Computed values

Compound; Symmetry; Case; Functional; Volume [Å³ per atom]
Ru4CuAl3; P4/mmm; -; mBEEF; 12.9
Al3GaInP5; #160; under biaxial strain of +1.2% in the (0001) plane; PET-MAD-S 1.6 (machine-learned potential); 21.9
FeNaRb2H6; #164; -; DFT-PBEsol; 16.8
SnGa5Ba5; #187; -; DFT-PBEsol; 29.7